## BaHf4N6 (Cmmm), (011) surface plane
r²SCAN results
surface energy: 1.3 J/m²

## La3SnN (Pm-3m), (110) surface
r²SCAN results
surface energy: 0.9 J/m²